{"formula": "Mn2Sb2O7", "sg": "P3121", "xc": "r2SCAN+U", "E_form [eV atom⁻¹]": -1.8}
{"formula": "Na2MoO3(SeO3)", "sg": "P213", "xc": "r2SCAN+U", "E_form [eV atom⁻¹]": -1.8}
{"formula": "Cr2VMoO8", "sg": "Cm", "xc": "r2SCAN+U", "E_form [eV atom⁻¹]": -2.2}
{"formula": "Cr2VO5", "sg": "C2/c", "xc": "r2SCAN+U", "E_form [eV atom⁻¹]": -2.4}